Computed values

At the r²SCAN level, the In-Al compound In2Al [I4/mcm] shows a ΔE_f of 0.09 eV atom⁻¹.

At the optB88-vdW level, the Ir-Pt-Al compound IrPtAl2 [Fm-3m] shows a ΔE_f of -0.93 eV atom⁻¹.

According to rev-vdW-DF2, YInSe3 (yttrium indium selenide) [P2_1/m] has a ΔE_f of -1.20 eV atom⁻¹.

According to AM05, the Ta-Pt compound TaPt [Amm2] (remark: doubtful: it includes the strain energy of another functional's geometry) has a ΔE_f of -0.51 eV atom⁻¹.

According to PBEsol, ZrTiLiIn [P4mm] has a ΔE_f of 0.04 eV atom⁻¹.

According to optB88-vdW, Sc2SiSe [P4/mmm] (remark: doubtful: it includes the strain energy of another functional's geometry) has a ΔE_f of -1.25 eV atom⁻¹.

According to rVV10, In2SnSi3O11 [P1] has a ΔE_f of -2.16 eV atom⁻¹.

At the LDA level, SnGeSi [P3m1] shows a ΔE_f of 0.10 eV atom⁻¹.

According to HSE06, the Co-Rh-Au compound CoRh2Au [I-4m2] has a ΔE_f of -0.05 eV atom⁻¹.

At the LDA level, RuW3O8 (ruthenium tungsten oxide) [Immm] shows a ΔE_f of -2.27 eV atom⁻¹.

At the r²SCAN level, the Hf-Mn-Fe-Al compound HfMnFe6Al4 [C2/m] (remark: doubtful: it relaxed to a cell whose proportions differ from the given one's by over 8%) shows a ΔE_f of -0.12 eV atom⁻¹.

At the MS1 level, Ca2PdAgP2 [P-6m2] shows a ΔE_f of -0.87 eV atom⁻¹.

At the optB88-vdW level, RbNaAg2Te2 [P-3m1] shows a ΔE_f of -0.65 eV atom⁻¹.

According to MS0, HfZr2TiN2 [Amm2] (remark: doubtful: it includes the strain energy of another functional's geometry) has a ΔE_f of -1.28 eV atom⁻¹.

According to PBEsol, Mo2Co5Pt [Amm2] has a ΔE_f of -0.12 eV atom⁻¹.

According to SevenNet-0+D3(BJ) (machine-learned potential), Ca2AlTaO6 (calcium aluminum tantalum oxide) [Fm-3m] has a ΔE_f of -3.16 eV atom⁻¹.

At the PBEsol+SOC level, antiperovskite Sc3SnC (remark: doubtful: it includes the strain energy of another functional's geometry) shows a ΔE_f of -0.86 eV atom⁻¹.

According to vdW-DF-cx, Co2GeS4 [I-42m] (remark: doubtful: it includes the strain energy of another functional's geometry) has a ΔE_f of -0.37 eV atom⁻¹.

According to SCAN, cubic antiperovskite Ba3SnO has a ΔE_f of -1.63 eV atom⁻¹.

At the rev-vdW-DF2 level, Lu2ScBiO6 (lutetium scandium bismuth oxide) [R3] (remark: doubtful: it includes the strain energy of another functional's geometry) shows a ΔE_f of -3.12 eV atom⁻¹.

According to PBEsol, Cd6S5Se [P31m] has a ΔE_f of -0.63 eV atom⁻¹.

At the PBEsol level, Ag2In2SeS3 [C2] shows a ΔE_f of -0.42 eV atom⁻¹.

According to r²SCAN, the Mn-In compound MnIn12 [Im-3] has a ΔE_f of 0.00 eV atom⁻¹.

At the r²SCAN level, Pb4Ge2S3Se3 [C2/m] shows a ΔE_f of -0.47 eV atom⁻¹.